Simulation summary

| compound | space group | system | functional | result |
|---|---|---|---|---|
| ZrPtS4 | P2/m | +6.75% shear strain between [010] and [001] | PBE+D3(BJ) | mean nearest-neighbour distance 2.445 Å; shortest center-to-vertex distance in the Zr coordination polyhedron 2.536 Å; maximum distance from Zr to its first-shell neighbors 2.575 Å |
| CaAg | Cmcm | +1% biaxial strain in the (001) plane, other dimensions held | r²SCAN | mean nearest-neighbour distance 3.026 Å; shortest center-to-vertex distance in the Ag coordination polyhedron 2.848 Å; maximum distance from Ag to its first-shell neighbors 3.266 Å |
| Zr2SSe3 | - | sheet | LDA | mean nearest-neighbour distance 2.599 Å; vertical distance between the top and bottom atoms 3.174 Å; lattice parameter a 7.352 Å; average Zr-site bond length (6 nearest neighbors) 2.620 Å |
| Pt2NiCu9 | P4/mmm | +3.6% shear strain between [001] and [100] | PBEsol | mean nearest-neighbour distance 2.493 Å; shortest center-to-vertex distance in the Pt coordination polyhedron 2.545 Å; maximum distance from Pt to its first-shell neighbors 2.641 Å |
| TiSnSe4 | - | sheet, biaxial in-plane strain ε = -0.75% | PBEsol | mean nearest-neighbour distance 2.576 Å; vertical distance between the top and bottom atoms 3.169 Å; shortest center-to-vertex distance in the Se coordination polyhedron 2.553 Å; maximum distance from Se to its first-shell neighbors 2.726 Å |
| Mg2PbZn3Te6 | P3m1 | on the lattice of Mg2HgZn3Te6 | PBEsol | mean nearest-neighbour distance 2.669 Å; average Pb-site bond length (4 nearest neighbors) 3.038 Å |
| Mg4SiGe | R-3m | +1.6% biaxial strain in (0001), no Poisson relaxation | PBE | mean nearest-neighbour distance 2.767 Å; shortest center-to-vertex distance in the Ge coordination polyhedron 2.778 Å; maximum distance from Ge to its first-shell neighbors 2.807 Å |
| CoNi2Pd | Cmmm | on the lattice of CoNi2Cu | PBE | mean nearest-neighbour distance 2.498 Å; average Pd-site bond length (12 nearest neighbors) 2.507 Å |